Simulation summary

## InAl2NP2 (P3m1)
r²SCAN results
formation energy per atom: -0.6 eV atom⁻¹

## Hf2NbBi (P4/mmm)
RPA@r2SCAN results
formation energy per atom: -0.2 eV atom⁻¹

## Sr2Cu2In (Immm)
HSE results
remark: doubtful: it includes the strain energy of another functional's geometry
formation energy per atom: -0.2 eV atom⁻¹

## ZnNS3 (C2/m)
rVV10 results
formation energy per atom: 0.1 eV atom⁻¹

## RaSrF2 (R-3m)
GGA-PBEsol results
formation energy per atom: -2.8 eV atom⁻¹

## BaLaCa2Pt (P4/mmm)
PBEsol+SOC results
remark: doubtful: it includes the strain energy of another functional's geometry
formation energy per atom: -0.4 eV atom⁻¹

## Ni2In-type BaF2
r²SCAN results
formation energy per atom: -4.1 eV atom⁻¹
expt.: BaF2 (fluorite type, Fm-3m): formation enthalpy = -287 kcal/mol (298 K)

## Mo2Ir (P-6m2)
r²SCAN results
formation energy per atom: 0.0 eV atom⁻¹

## KCdSbCl6 (P312)
optPBE-vdW results
formation energy per atom: -1.4 eV atom⁻¹

## Be3Cd5S8 (R3m)
AM05 results
remark: doubtful: it includes the strain energy of another functional's geometry
formation energy per atom: -0.6 eV atom⁻¹

## Cs2Ni4Se3S (Amm2)
r²SCAN results
formation energy per atom: -0.6 eV atom⁻¹

## SrMg2H6 (P-31m)
GGA-PBEsol results
formation energy per atom: -0.3 eV atom⁻¹

## Ca4Mg2Sb3As (Cm)
LAK results
remark: doubtful: it includes the strain energy of another functional's geometry
formation energy per atom: -0.9 eV atom⁻¹

## RuIr3 (Pm-3m)
GGA-PBEsol results
formation energy per atom: 0.0 eV atom⁻¹

## CrP (Cmcm)
PET-OMat-S (machine-learned potential) results
formation energy per atom: -0.3 eV atom⁻¹
expt.: CrP (Pnma): formation enthalpy = -106.7 kJ/mol (298 K, relative to red phosphorus)

## ZnAl2SnN4 (I-4)
AM05 results
remark: doubtful: it includes the strain energy of another functional's geometry
formation energy per atom: -0.7 eV atom⁻¹